Calculated properties

amorphous InGaZnO₄, Zn atom (bonded to 4 O; 2.82 Å from the defect) at an O vacancy (charge 0; the missing O was bonded to 1 In, 1 Ga and 1 Zn; nearest metals In at 1.4 Å, Ga at 1.6 Å, Zn at 2.3 Å, Zn at 2.8 Å and Zn at 3.0 Å) / r²SCAN (remark: such values missed their lab check; a learned potential made the glass) / ⁶⁷Zn NMR quadrupolar coupling parameter C_Q -14.1 MHz / quadrupolar asymmetry parameter η_Q 0.79
a free-standing (110) film of 3 cation layers cut from tetragonal (P42/nmc) Hf0.5Zr0.5O2, indexed on a 3.6 × 3.6 × 5.2 Å cell, Hf and Zr in alternate planes, bare / one-shot HSE06 on r2SCAN+rVV10 orbitals and geometries (remark: not checked against measurements) / parent-crystal ΔE vs. bulk monoclinic (P21/c) 125.9 meV per cation
dissociation of adsorbed CH₃C(CH₂)CH₃ into adsorbed CH₃C(CH₂)CH₂ and H on the Al/Sc-terminated Al₃Sc(111) surface / rev-vdW-DF2 (remark: this method missed its lab check) / transition-state energy relative to the adsorbed reactant 0.50 eV / E_TS − E(gas-phase reactant) -0.13 eV
O-bound Ru(CO)₃(TMM·H) complex from the reaction of Ru(TMM)(CO)₃ (TMM = trimethylenemethane) with surface O-H on amorphous Ta₂O₅ having 4.7 OH per nm², reaction Ru(CO)3(tmm·H)* + H2 → RuH(CO)3* + tmm·H2, 1.27 nm² supercell, gas pressure 10 Pa / transition-state theory on rev-vdW-DF2//r2SCAN+rVV10 (remark: not checked against measurements; one patch of a glass that a learned potential made; the slab has a lower form; with estimated vibrations) / log10(net TOF / s⁻¹) at 150 °C, without competing reactions -10.5 / log10(net TOF / s⁻¹) at 250 °C, without competing reactions -8.0 / log10(net TOF / s⁻¹) at 350 °C, without competing reactions -6.2 / log10(net TOF / s⁻¹) at 450 °C, without competing reactions -5.0
BaCd2 [Imma], r2SCAN structure, axes a < b < c / HSE06 / average Fermi velocity 5.57 ×10⁵ m/s
Si(111) with one H on each top Si atom, etch step (*Si)GeBr3 + HF(g) → *SiH + GeBr3F(g) (HF breaking the last Ge-Si back bond), lateral cell area of 1.15 nm² / rev-vdW-DF2//r2SCAN+rVV10 (remark: not checked against measurements) / energy of adsorption before the reaction step (negative if bound) -0.24 eV / E_rxn, isolated reactants to isolated products 0.38 eV / energy of reaction from the isolated reactants to the adsorbed products, without desorption 0.11 eV / desorption energy of the product molecule 0.27 eV
a-In–Ga–Zn–O with cation ratio In:Ga:Zn = 2:3:1, In atom (neighbours O at 2.11, 2.14, 2.31, 2.41 and 2.57 Å; nearest metal Zn at 3.01 Å; 1.86 Å from the defect) with the most spin in its sphere at an O vacancy (charge +1; the missing O was bonded to 2 In, 1 Ga and 1 Zn; nearest metals In at 1.9 Å, Zn at 2.2 Å, In at 2.4 Å, Ga at 2.6 Å and Ga at 3.7 Å) / HSE06 on r2SCAN geometries (remark: a learned potential made the glass; it may ionize in a larger cell; this form is never the stable one in HSE06) / s-orbital spin population in the atom's PAW sphere 0.221 electrons / n_p↑ − n_p↓ within the atomic PAW sphere 0.073 electrons / spin-up minus spin-down d occupation in the atom's PAW sphere 0.002 electrons
gas-phase reaction Hf(OMe)4(PMe3) → Hf(OMe)4 + PMe3 / CCSD(T)//PBE0-D3(BJ) (remark: not checked against measurements) / bond dissociation enthalpy at 298 K 45.1 kJ/mol
reaction MoF₆* + Si* → MoF₅* + SiF* on Mo(110) precovered with 10.7 Si per nm², simulation cell of 1.12 nm² in the surface plane / harmonic transition-state theory on RPBE//rev-vdW-DF2 (remark: the surface itself rearranges; an adsorbed state may be short-lived; only an estimate, as no saddle converged; may be too fast, as any rise to the separated fragments isn't counted; further bonds break past the saddle) / log10 of the forward rate coefficient in s⁻¹ per surface site at 200 °C, for unit coverages of the reactants 7.1 / log10 of the forward rate coefficient in s⁻¹ per surface site at 300 °C, for unit coverages of the reactants 8.1 / log10 of the forward rate coefficient in s⁻¹ per surface site at 400 °C, for unit coverages of the reactants 8.7
amorphous InGaO_x (In/Ga = 1/2), Ga atom (bonded to 5 O; to 6 O without the defect; 3.03 Å from the defect) at interstitial H (charge -1; as a hydroxyl; nearest metals Ga at 2.4 Å, In at 2.5 Å, In at 2.8 Å, Ga at 2.9 Å and Ga at 3.0 Å) / HSE06 on r2SCAN geometries (remark: such values missed their lab check; a learned potential made the glass; it may ionize in a larger cell; metals trap two of the electrons, and in HSE06 such forms are almost never as stable as charge +1) / ⁷¹Ga QCC (C_Q) 18.3 MHz
β-Si₃N₄ [P6₃/m], Hg dopant on a Si site, overall spin moment 1 μB when the defect charge is -3, 0 μB when it is -4 / r²SCAN (remark: it has rearranged away from the named sites; one charge is never the lowest (negative U); an unsure charge correction; such values missed their lab check) / PL FWHM (0 K, hole capture, initial charge -4) 0.47 eV
clean W(110), tetraisopropoxohafnium adsorbed on a full inhibitor layer of butanethiol (bound by BuSH → C4H9* + S* + ½ H2; 2.7 per nm²), less one molecule per cell,, 1.48 nm² supercell, gas pressure 10 Pa / transition-state theory on optB88-vdW//r2SCAN+rVV10 (remark: not checked against measurements; with estimated vibrations) / log10 of the equilibrium fractional coverage by the intact molecule at 250 °C, ignoring reactions 0.0